Simulation summary

Q: What does r2SCAN give for the (010) surface plane of tungsten molybdenum carbide W4Mo2C3 (Cm, monoclinic) (4.5 Å thick)?
A: The surface energy is 3.24 J/m².

Task: estimate the r²SCAN+SOC result for a neutral Al-site vacancy (VAl) in copper aluminum selenide CuAl2Se4 (P-42m, tetragonal) (cell size N_atoms = 28) (remark: doubtful: the average over energy may be far from the value at the Fermi level itself, and can even change the other way).
Answer: D(E) averaged from about 0.4 eV below to about 0.4 eV above EF 0.438 states/eV per atom

Task: estimate the HSE06 result for a neutral Ge-on-Mo antisite defect (GeMo) in MoWGeSi3 (P4/mmm, tetragonal) (48-atom supercell, elemental reference states) (remark: doubtful: it includes the strain energy of another functional's geometry).
Answer: formation energy E_f 6.14 eV

Q: What does HSE06 give for the intermetallic Co2Pt3 (110) surface (I4/mmm, tetragonal) (3.8 Å thick) (remark: doubtful)?
A: The work function Φ is 5.15 eV.

Q: What does PBEsol give for intermetallic Hf6ZnSn2 (P-62m, hexagonal) (remark: without LO-TO splitting)?
A: The highest phonon wavenumber at q = 0 (without LO–TO splitting) is 232 1/cm.

Q: What does r2SCAN give for substitutional Mn on the Cu site (MnCu) in Al2CuNiPt2Ti2 (P-4m2, tetragonal) (1/4 substitution)?
A: The D(E) averaged from about 0.4 eV below to about 0.4 eV above EF is 0.521 states/eV per atom.

Q: What does HSE06 give for SnPb3SeTe3 (P4mm, tetragonal)?
A: The calculated largest eigenvalue gap in the neighborhood of the Fermi level is 0.343 eV and the calculated energy of the lowest unoccupied state relative to the highest occupied state is 0.343 eV.

Q: What does HSE06 give for the yttrium nickel antimonide YNi4Sb2 (P42/mnm, tetragonal)?
A: The D(E) averaged from about 0.4 eV below to about 0.4 eV above EF is 0.496 states/eV per atom.

Q: What does PBEsol give for the (010) surface plane of zirconium molybdenum silicide Zr2Mo3Si4 (P21/c, monoclinic) (6.7 Å thick)?
A: The D(E) averaged from about 0.2 eV below to about 0.2 eV above EF is 0.608 states/eV per atom.

Q: What does r2SCAN give for the (10-10) surface plane of vanadium gallium oxide VGaO3 (P63/mmc, hexagonal) (10.9 Å thick)?
A: The magnetization M is 0.40 Bohr magnetons per atom.

Q: What does HSE06 give for the intermetallic SrAl (11-20) surface (R-3m, rhombohedral) (6.7 Å thick)?
A: The D(E) averaged from about 0.2 eV below to about 0.2 eV above EF is 0.605 states/eV per atom.

Task: estimate the MACE-MPA-0 (machine-learned potential) result for intermetallic Ni2Cu3Ag3Al2 (Pm, monoclinic).
Answer: V/N 14.3 A^3/atom

Q: What does PET-MAD-S 1.6 (machine-learned potential) give for intermetallic Ta4NbW11 (P-4m2, tetragonal)?
A: The GH is 99.28 GPa, the E_VRH is 256.3 GPa, the c11 is 338.8 GPa, the c12 is 131.8 GPa, the c13 is 142.5 GPa and the c33 is 325.9 GPa.

Q: What does LDA give for intermetallic Cu12InGaSn2 (P-6m2, hexagonal) (remark: doubtful: it includes the strain energy of another functional's geometry)?
A: The enthalpy of formation is -0.03 eV atom⁻¹.

Q: What does HSE06 give for substitutional Se on the S site (SeS) (site 5 of 5) in Zn4Cd4S5Te3 (P3m1, trigonal) (1/15 substitution)?
A: The substitution energy E_sub is -0.11 eV.

Task: estimate the PBEsol result for a neutral I-on-Li antisite defect (ILi) in Ni2LiIO6 (R3, rhombohedral) (cell size N_atoms = 40) (remark: doubtful).
Answer: total spin magnetic moment of the cell 2 μB

Q: What does r²SCAN+rVV10 give for the (001) surface of ScZnIn2 (Cmcm) (9.9 Å film)?
A: The work function Φ is 4.06 eV.

Task: estimate the LDA result for a two-dimensional crystal of HPbOI (C2/m, monoclinic) (layer count 3).
Answer: cleaving energy 0.48 J/m²

Task: estimate the PBEsol+D3(BJ) result for Si2Sb2TeS5 (P1, triclinic).
Answer: hole eff. mass (directional harmonic avg.) 0.789 mₑ

Q: What does HSE06 give for the Cd3STe2 (010) surface (Imm2, orthorhombic) (13.3 Å thick)?
A: The ionisation energy is 5.84 eV.

Task: estimate the PET-MAD-S 1.6 (machine-learned potential) result for Mg3AgIn12 (P4/mmm).
Answer: c44 5.07 GPa and Poisson's ratio (Voigt–Reuss–Hill average) 0.431

Task: estimate the PBEsol result for the zirconium tantalum niobium silicide Zr4TaNbSi4 (P4/m, tetragonal).
Answer: D(E) averaged from about 0.4 eV below to about 0.4 eV above EF 0.475 states/eV per atom, GH 112.8 GPa, E_VRH 275.8 GPa, maximum phonon frequency at Γ (simulation cell) 440.8 1/cm, energy of mixing ΔE_mix (reference states: Zr2TaSi2 and Zr2NbSi2, both in space group P4/mbm) -0.291 meV atom⁻¹ and Poisson's ratio (Voigt–Reuss–Hill average) 0.222

Q: What does r²SCAN+SOC give for substitutional Pb on the Sb site (PbSb) in Hf4SbAs2P (P-6m2, hexagonal) (1/4 substitution)?
A: The D(E) averaged from about 0.4 eV below to about 0.4 eV above EF is 0.299 states/eV per atom.

Q: What does HSE06 give for the GaInSSe (110) surface (Pmn21, orthorhombic) (11.8 Å thick) (remark: doubtful: it includes the strain energy of another functional's geometry)?
A: The surface energy is 0.30 J/m².